| compound | case | theory | remark | result |
|---|---|---|---|---|
| gaseous CHClBrI⁻ | doublet, in loosely held pieces, anion of: bromochloroiodomethane | ωB97X-D3(BJ) | - | charge on the C atom from Hirshfeld population analysis (HPA) -0.11 e; charge on the H atom from Hirshfeld population analysis (HPA) 0.04 e; charge on the Cl atom from Hirshfeld population analysis (HPA) -0.04 e; charge on the Br atom from Hirshfeld population analysis (HPA) -0.04 e; charge on the I atom from Hirshfeld population analysis (HPA) -0.84 e; Hirshfeld Nα − Nβ for the C atom 0.67 |
| gaseous CH2Cl2⁻ | doublet, in loosely held pieces, anion of: dichloromethane | ωB97X-D3(BJ) | - | charge on the C atom from Hirshfeld population analysis (HPA) -0.13 e; Hirshfeld atomic charge of each H 0.04 e; minimum Hirshfeld charge on a single Cl atom -0.85 e; maximum Hirshfeld partial charge among the Cl atoms -0.10 e; Hirshfeld Nα − Nβ for the C atom 0.74; min. Hirshfeld spin on one H atom 0.04 |
| gaseous CH2FCl⁺ | doublet, cation of: chlorofluoromethane | ωB97X-D3(BJ) | - | charge on the C atom from Hirshfeld population analysis (HPA) 0.15 e; Hirshfeld atomic charge of each H 0.15 e; charge on the F atom from Hirshfeld population analysis (HPA) 0.02 e; charge on the Cl atom from Hirshfeld population analysis (HPA) 0.52 e; Hirshfeld Nα − Nβ for the C atom 0.10; Hirshfeld spin population ρ_spin of each H 0.07 |
| gaseous CF2⁻ | doublet, anion of: difluorocarbene | ωB97X-D3(BJ) | - | charge on the C atom from Hirshfeld population analysis (HPA) -0.47 e; Hirshfeld atomic charge of each F -0.27 e; Hirshfeld Nα − Nβ for the C atom 0.81; Hirshfeld spin population ρ_spin of each F 0.09 |
| gaseous CH2I⁺ | singlet, cation of: iodomethyl radical | ωB97X-D3(BJ) | - | charge on the C atom from Hirshfeld population analysis (HPA) 0.13 e; Hirshfeld atomic charge of each H 0.14 e; charge on the I atom from Hirshfeld population analysis (HPA) 0.60 e |
| gaseous CFClBr2⁺ | doublet, rearranged, cation of: dibromochlorofluoromethane | ωB97X-D3(BJ) | - | charge on the C atom from Hirshfeld population analysis (HPA) 0.12 e; charge on the F atom from Hirshfeld population analysis (HPA) 0.01 e; charge on the Cl atom from Hirshfeld population analysis (HPA) 0.15 e; Hirshfeld atomic charge of each Br 0.36 e; Hirshfeld Nα − Nβ for the C atom 0.02; Hirshfeld Nα − Nβ for the F atom 0.00 |
| gaseous CHFClI⁺ | doublet, cation of: chlorofluoroiodomethane | ωB97X-D3(BJ) | - | charge on the C atom from Hirshfeld population analysis (HPA) 0.11 e; charge on the H atom from Hirshfeld population analysis (HPA) 0.11 e; charge on the F atom from Hirshfeld population analysis (HPA) 0.00 e; charge on the Cl atom from Hirshfeld population analysis (HPA) 0.18 e; charge on the I atom from Hirshfeld population analysis (HPA) 0.60 e; Hirshfeld Nα − Nβ for the C atom 0.01 |
| gaseous CI2⁻ | doublet, anion of: diiodomethylene | ωB97X-D3(BJ) | - | charge on the C atom from Hirshfeld population analysis (HPA) -0.36 e; Hirshfeld atomic charge of each I -0.32 e; Hirshfeld Nα − Nβ for the C atom 0.83; Hirshfeld spin population ρ_spin of each I 0.09 |
| gaseous CHF2I⁻ | doublet, in loosely held pieces, anion of: difluoroiodomethane | ωB97X-D3(BJ) | - | charge on the C atom from Hirshfeld population analysis (HPA) 0.04 e; charge on the H atom from Hirshfeld population analysis (HPA) 0.04 e; Hirshfeld atomic charge of each F -0.11 e; charge on the I atom from Hirshfeld population analysis (HPA) -0.86 e; Hirshfeld Nα − Nβ for the C atom 0.71; Hirshfeld Nα − Nβ for the H atom 0.06 |
| gaseous CHI | name: iodomethylene | ωB97X-D3(BJ) | a ground state's spin is unsure | charge on the C atom from Hirshfeld population analysis (HPA) -0.13 e; charge on the H atom from Hirshfeld population analysis (HPA) 0.05 e; charge on the I atom from Hirshfeld population analysis (HPA) 0.08 e |
| gaseous CF2Br2 | name: dibromodifluoromethane | ωB97X-D3(BJ) | - | charge on the C atom from Hirshfeld population analysis (HPA) 0.13 e; Hirshfeld atomic charge of each F -0.07 e; Hirshfeld atomic charge of each Br 0.00 e |
| gaseous CHBr2 | name: dibromomethyl radical | ωB97X-D3(BJ) | - | charge on the C atom from Hirshfeld population analysis (HPA) -0.10 e; charge on the H atom from Hirshfeld population analysis (HPA) 0.07 e; Hirshfeld atomic charge of each Br 0.02 e; Hirshfeld Nα − Nβ for the C atom 0.66; Hirshfeld Nα − Nβ for the H atom 0.04; Hirshfeld spin population ρ_spin of each Br 0.15 |
| gaseous CClI⁺ | doublet, cation of: chloroiodomethylene | ωB97X-D3(BJ) | - | charge on the C atom from Hirshfeld population analysis (HPA) 0.10 e; charge on the Cl atom from Hirshfeld population analysis (HPA) 0.36 e; charge on the I atom from Hirshfeld population analysis (HPA) 0.55 e; Hirshfeld Nα − Nβ for the C atom 0.61; Hirshfeld Nα − Nβ for the Cl atom 0.19; Hirshfeld Nα − Nβ for the I atom 0.20 |
| gaseous CH3F⁺ | doublet, cation of: fluoromethane | ωB97X-D3(BJ) | - | charge on the C atom from Hirshfeld population analysis (HPA) 0.24 e; minimum Hirshfeld charge on a single H atom 0.15 e; maximum Hirshfeld partial charge among the H atoms 0.23 e; charge on the F atom from Hirshfeld population analysis (HPA) 0.14 e; Hirshfeld Nα − Nβ for the C atom 0.36; min. Hirshfeld spin on one H atom 0.01 |
| gaseous C(OH)⁺ | singlet, cation of: hydroxocarbon | ωB97X-D3(BJ) | - | charge on the C atom from Hirshfeld population analysis (HPA) 0.48 e; Hirshfeld charge on the OH ligand 0.52 e |
| gaseous CBr3 | name: tribromomethyl radical | ωB97X-D3(BJ) | - | charge on the C atom from Hirshfeld population analysis (HPA) -0.09 e; Hirshfeld atomic charge of each Br 0.03 e; Hirshfeld Nα − Nβ for the C atom 0.61; Hirshfeld spin population ρ_spin of each Br 0.13 |